Simulation summary

Q: What does r²SCAN give for vacancy-compensated Gd-doped Pca2₁ ZrO2, Gd on 6.25% of cation sites and vacancies on 1.56% of O sites ((001) film at +2% biaxial strain, one quasi-random Zr30Gd2O63 cell, uniform polarization reversal with the polar and spacer layers swapping roles) (remark: not checked against measurements)?
A: The switching barrier E_b is 9.8 meV per formula unit, the ΔE(reversed − initial), same dopant site occupancy is -3.6 meV per formula unit and the P_s = ΔP/2 along the c axis is 38.1 μC cm⁻².

Q: What does RPBE//r²SCAN+rVV10 give for the etch step CF4(g) → CF3 (on 3 Ti) + F (on 3 Ti) (CF4 breaking its C-F bond) on uncovered Ti(0001) surface (1.19 nm² cell) (remark: not checked against measurements; its electronic state is in doubt; r2SCAN+rVV10's magnetism here may be an artefact)?
A: The reaction barrier with respect to the adsorbed reactant is 0.94 eV, the relative energy of the transition state, with the separated reactants as zero is 1.03 eV, the barrier height for the reverse reaction is 3.53 eV and the overall activation energy, taken as the largest climb from any state to a later one is 1.03 eV.

Q: What does HSE06 ΔSCF on r²SCAN geometries give for an In atom (neighbours O at 2.10, 2.11, 2.13, 2.15 and 2.26 Å; nearest metal Ga at 3.10 Å; 2.26 Å from the defect) at an O vacancy (charge +2; the missing O was bonded to 4 In; nearest metals In at 2.3 Å, In at 2.3 Å, In at 2.6 Å, In at 2.6 Å and In at 3.3 Å) in amorphous In-Ga-Zn oxide (In:Ga:Zn = 4:2:3) (remark: not checked against measurements; a learned potential made the glass; without the cell's charged background, about 0.2 eV higher per unit of positive charge)?
A: The In 3d core-level shift (CLS) from the mean In binding energy in the pristine film is 0.43 eV.

Task: estimate the PBEsol ΔSCF on r²SCAN+rVV10 geometries result for a surface Hf atom (bonded to 6 O, and to F of the adsorbate; 1.9 Å below the adsorbate-free surface's top heavy atom) beside intact adsorbed CF4 on hydroxylated monoclinic HfO2(-111), with 2.3 terminal OH and 2.3 bridging OH per nm² (coverage 0.76 per nm²) (remark: its lab check passed, but had no case like this; its calibration, in a metal, may not carry over; less sure for a transition metal in a compound).
Answer: Hf 4f7/2 XPS binding energy referred to the vacuum level of the surface before adsorption and calibrated to a single measured peak 21.19 eV

Q: What does scalar-relativistic ωB97M-V give for an isolated pair of neutral N and Bi atoms (lowest electronic state found, head-on collision, by centre-of-mass energy) (remark: not checked against measurements; lacks spin-orbit coupling, which matters here)?
A: The closest-approach distance at 1 eV is 1.552 Å, the closest-approach distance at 3 eV is 1.494 Å, the closest-approach distance at 10 eV is 1.368 Å, the closest-approach distance at 30 eV is 1.191 Å, the closest-approach distance at 100 eV is 0.944 Å and the closest-approach distance at 300 eV is 0.711 Å.

Task: estimate the r²SCAN-D4//ωB97X-D3(BJ) result for the gas-phase dissociative ionization e⁻ + TiH2Cl → TiHCl⁺ + H + 2 e⁻ (remark: not checked against measurements).
Answer: thermochemical threshold at 0 K 10.27 eV

Q: What does HSE06 give for near-interface Al_Ga in an a-HfO2/a-InGaZnO4 stack (1.0 Å into the amorphous InGaZnO4 from interface 1) (remark: one site in one model; shallow levels aren't counted)?
A: The thermodynamically stable charge state for all Fermi levels in the gap of amorphous InGaZnO4 is 0.00 e.

Q: What does r²SCAN-D4//ωB97X-D3(BJ) give for gaseous Mo(OH)2 (name: dihydroxomolybdenum) (remark: the singlet is spin-contaminated, so the true gap may differ much)?
A: The relative electronic energy of the singlet (quintet = 0) is 0.84 eV.

Q: What does harmonic transition-state theory on r²SCAN+rVV10//rev-vdW-DF2 give for the reaction Ta(NH3)Cp(CO)* → TaCp(CO)* + NH3* on N-terminated ε-TaN(10-11) (remark: the same calculation in rev-vdW-DF2 missed its lab check on barriers; the barrier may be far too high, as the path may not begin at the reactant's lowest pose)?
A: The log10(k_f/s⁻¹) at 200 °C is 6.5, the log10(k_f/s⁻¹) at 300 °C is 7.8, the log10(k_f/s⁻¹) at 400 °C is 8.8 and the lg(k_rev/s⁻¹) at 300 °C, site-normalised, unit coverages is -0.5.

Q: What does PBE0-D3(BJ) give for gaseous YBr?
A: The molecular dipole is 2.97 D, the HOMO energy level is -4.81 eV, the calculated ΔE_HOMO-LUMO is 2.83 eV, the ZPE is 1.6 kJ/mol, the S°(298 K) is 255 J/(mol K) and the harmonic frequency of the strongest IR band is 264 cm^-1.

Q: What does HSE06 give for interstitial oxygen near the interface between amorphous HfO2 and the underlying amorphous InGaZn4O7 (1.2 Å into the amorphous HfO2 from interface 1, bonded to 2 O at charge +2, bonded to 2 Hf + 1 Zn at charge -2) (remark: one site in one model; the defect moves or rebonds away from this site; this method missed its lab check)?
A: The isotropic O-17 hyperfine coupling constant of the atom with the largest spin density, charge state -1 is -65.9 MHz.

Task: estimate the HSE06 (relaxed in HSE06) result for N on O's site in amorphous In-Ga-Zn oxide (In:Ga:Zn = 2:1:1) (at an O site originally bonded to Zn at 1.99 Å, Zn at 2.02 Å, In at 2.15 Å, In at 2.17 Å) (remark: a learned potential made the glass; not checked against measurements, and a related check on crystals missed; the RPA puts such levels lower in energy; one site in one model).
Answer: (−/+) defect level below the bottom of the conduction band 1.23 eV

Task: estimate the r²SCAN on PBEsol geometries result for randomly placed Ti vacancies in orthorhombic titanium disilicide (Fddd, #70) (2.9 per 100 lattice sites, or 9% of the Ti sites).
Answer: rough proportion of the projected density of states (PDOS) at the Fermi energy due to titanium 79 % and rough proportion of the projected density of states (PDOS) at the Fermi energy due to silicon 21 %

Q: What does vdW-DF2 give for HF adsorbed on bare Pt(111) (coverage 0.94 per nm², intact) (remark: the same calculation in r2SCAN+rVV10 missed its lab check)?
A: The adsorption energy E_ads (negative = exothermic) is -0.16 eV.

Q: What does HSE06 on r²SCAN geometries give for an In atom (neighbours O at 2.15, 2.18, 2.19, 2.28, 2.29 and 2.34 Å; nearest metal Ga at 3.28 Å; 4.48 Å from the defect) at an O vacancy holding two H (charge +1; as one H on metal and a hydroxyl; the missing O was bonded to 1 In and 2 Ga; nearest metals Ga at 2.0 Å, Ga at 2.2 Å, In at 2.3 Å, Zn at 2.9 Å and Zn at 3.0 Å) in InGaZnO4 with an amorphous structure (remark: a learned potential made the glass; it may ionize in a larger cell; this form is never the stable one in HSE06)?
A: The spin-up minus spin-down s-electron count in the atomic PAW sphere is 0.005 electrons, the n_p↑ − n_p↓ within the atomic PAW sphere is 0.000 electrons and the d-orbital spin population in the atom's PAW sphere is 0.000 electrons.

Task: estimate the r²SCAN+rVV10//rev-vdW-DF2 result for NO adsorbed at the Ru/Si-terminated (110) face of CsCl-type RuSi (remark: the same calculation in rev-vdW-DF2 missed its lab check).
Answer: E_ads (negative if bound) -1.92 eV and formation energy relative to NH3(g), H2O(g) and H2(g) 2.54 eV

Q: What does ωB97M-V//ωB97X-D3(BJ) give for the gas-phase ion-pair formation e⁻ + SiEtCl2 → SiEtCl⁺ + Cl⁻ + e⁻ (remark: not checked against measurements)?
A: The thermochemical threshold at 0 K is 8.07 eV.

Task: estimate the rev-vdW-DF2 result for solid Sn(hmds)(C7H11N2) (C7H11N2 has SMILES CN(C)Cc1ccc[n-]1) (molecular crystal, space group P21/c, 4 formula units per primitive cell) (remark: this method missed its lab check on differences between like compounds; this functional's sublimation energies depend on the pseudopotentials).
Answer: vibrationless sublimation energy Δ_subE at 0 K 123.7 kJ/mol, ΔH_sub(298 K) estimated as ΔE_static − 2RT 118.8 kJ/mol, cohesive energy of the crystal relative to unrelaxed molecules 130.0 kJ/mol and intramolecular energy change on going from the crystal conformation to the relaxed gas-phase conformation -6.3 kJ/mol

Q: What does LDA give for vacancy-compensated Sc-doped Pca2₁ ZrO2, Sc on 6.25% of cation sites and vacancies on 1.56% of O sites ((001) film at -3% biaxial strain, one quasi-random Zr30Sc2O63 cell, uniform polarization reversal with oxygen crossing the cation planes, through Pbcm) (remark: the same calculation in r2SCAN+rVV10 missed its lab check; real films switch at far lower fields)?
A: The intrinsic coercive field from the maximum slope of the switching path, forward is 17.4 MV/cm and the backward-switching intrinsic E_c, from the steepest gradient of the energy–polarization path is 18.3 MV/cm.

Q: What does LAK on r²SCAN geometries give for an In atom (neighbours O at 2.11, 2.12, 2.12, 2.14 and 2.33 Å; nearest metal In at 3.19 Å; 3.94 Å from the defect) at an O vacancy holding one H (charge 0; as H on metal; the missing O was bonded to 3 In; nearest metals In at 2.1 Å, In at 2.5 Å, In at 2.5 Å, In at 3.3 Å and In at 3.6 Å) in In2O3 with an amorphous structure (remark: a learned potential made the glass; it may ionize in a larger cell; this form is never the stable one in HSE06)?
A: The spin-up minus spin-down s-electron count in the atomic PAW sphere is 0.000 electrons, the n_p↑ − n_p↓ within the atomic PAW sphere is 0.001 electrons and the d-orbital spin population in the atom's PAW sphere is 0.005 electrons.

Q: What does r²SCAN + a wind-force scattering model give for the jump of one solute Ti atom into a neighboring Au vacancy in cubic gold (Fm-3m, #225) (2.92 Å jump with fractional vector 0, 0.5, 0.5) (remark: this method missed its lab check; rough, as its electronic state may switch along the path; the functionals differ widely; not relaxed in its magnetic state)?
A: The electron-wind parameter K = ρZ_wind for I ∥ jump vector, counted negative when the wind drives the atom along the electron flow is -247 uOhm cm.

Q: What does ωB97X-D3(BJ) give for the pre-reaction complex of the gas-phase reaction Al(CH3)3 + Si(OH)(OSiH3)3 → Al(CH3)2(OH) + Si(CH3)(OSiH3)3 (singlet; second reactant: a molecular model of a lone silanol; surface modeled: silica)?
A: The entropy change from the isolated reactants at 298 K and 1 bar is -196.2 J/(mol K) and the Hirshfeld fragment charge (first reactant) is -0.24 e.

Q: What does rev-vdW-DF2//r²SCAN+rVV10 give for the reaction NH2(surface) + HCl(g) → Cl(surface) + NH3(g) on rearranged form of amorphous Si3N4 with NH2 and NH, after replacing 1.7 NH2 per nm² by Cl (1.16 nm² cell) (remark: not checked against measurements; its edge-sharing tetrahedra may be unusually reactive; one patch of a glass that a learned potential made)?
A: The integral reaction energy at this coverage, averaged from zero coverage is -0.49 eV and the mean energy change of the reaction on going from 0.9 nm⁻² to this coverage is -0.41 eV.

Q: What does ωB97X-D3(BJ) give for gaseous BiMe3⁺ (doublet, cation of: trimethylbismuth)?
A: The ZPE is 2.955 eV.